Calculated properties

When the formation of Mo(C6H6)* and C6H6* from Mo(C6H6)2* on molybdenum (110) precovered with NH at an areal density of 9.1 × 10¹⁴ cm⁻² (1.75 nm² cell) is calculated with harmonic transition-state theory on optB88-vdW//rev-vdW-DF2 (remark: the same calculation in rev-vdW-DF2 missed its lab check on clean surfaces' barriers; the layer has a lower arrangement that the search missed; the barrier may be too high, as the path starts above the reactants' lowest state; the saddle has no imaginary mode on a rigid slab; any barrier to entering the layer is left out; DFT didn't follow the whole path; may be too fast, as any rise to the separated fragments isn't counted), the log10 of the reaction probability per collision from the gas (300 °C, if the layer doesn't block it) is -3.7.
We ran LAK on r2SCAN geometries on a Zn atom (bonded to 4 O; to 5 O without the defect; 3.06 Å from the defect) at an O vacancy (charge 0; the missing O was bonded to 2 In and 2 Zn; nearest metals In at 1.3 Å, Zn at 2.1 Å, In at 2.4 Å, Zn at 3.1 Å and Zn at 3.1 Å) in In-Ga-Zn oxide (amorphous, 2:1:3 metal atomic ratio) (remark: such values missed their lab check; a learned potential made the glass) and found that its quadrupole coupling C_Q of ⁶⁷Zn is -15.8 MHz.
When B at the Σ5 (310)[001] symmetric tilt grain boundary in bcc W (interstitial, 6.3 solute atoms per nm²) is calculated with LAK + Landauer transport (remark: the same calculation in r2SCAN missed its lab check on pure metals' clean boundaries; the solute changed the boundary's structure; may not be converged), the specific resistance added to the clean boundary's is 1.34 fΩ m², the specific resistance is 2.62 fΩ m², the mean electron reflection probability is 66.7 % and the Landauer conductance per area is 0.2546 ×10¹⁵ S/m².
When Si–Si bond rupture in aqueous medium with HF2⁻ as the etching species (silicon represented by the cluster SiH(SiH3)2–SiH3) (4 further explicit waters, etchant at 1 mol/L, an alternative to the lowest path found, associative path) is calculated with r2SCAN-D4/SMD//B3LYP-D4 (remark: this method missed its lab check; rough, as a constrained structure stands in for a saddle), the Gibbs energy barrier at 25 °C (largest rise from the reactants or any minimum reached first) is 125.3 kJ/mol.
We ran LAK on r2SCAN geometries on an O atom (bonded to 1 Ga and 2 Zn; 3.93 Å from the defect) at interstitial H (charge -1; as a hydroxyl; nearest metals Zn at 2.4 Å, Ga at 2.4 Å, Ga at 2.6 Å, Ga at 2.8 Å and Zn at 3.1 Å) in amorphous In-Ga-Zn oxide (In:Ga:Zn = 1:3:6) (remark: such values missed their lab check; a learned potential made the glass; metals trap two of the electrons, and in HSE06 such forms are almost never as stable as charge +1) and found that its quadrupole coupling C_Q of ¹⁷O is 4.63 MHz.
We ran HSE06 on r2SCAN+rVV10 geometries on non-polar orthorhombic (Pbcn) HfO2 with S on 1.56% of the anion sites (stress-free, Hf32O63S cell) (remark: not checked against measurements) and found that its energy relative to the polar Pca21 phase is -21.1 meV per formula unit.
When Sc on Y's site in cubic Y2O3 (space group Ia-3) (charge +1, spin 1/2, on the Y site with 6 O at a mean 2.28 Å, about C1 symmetry, nucleus: Y with 6 O at 2.22 to 2.34 Å, 2.34 Å from the atom with the most spin) is calculated with DD-PBE0 on HSE06 geometries (remark: the isotropic part lacks core polarization), the isotropic ⁸⁹Y hyperfine coupling a is 7.27 MHz and the axial ⁸⁹Y hyperfine coupling b (A∥ = a + 2b) is -0.21 MHz.
We ran r2SCAN meta-GGA on a Zn atom (bonded to 4 O at 1.92 to 2.02 Å) (the higher in coupling of 2 such) in a-InZnO (In:Zn = 1:5) (defect-free, quenched sample 5) (remark: such values missed their lab check; a learned potential made the glass) and found that its quadrupole coupling C_Q of ⁶⁷Zn is -14.7 MHz and its field-gradient asymmetry η is 0.88.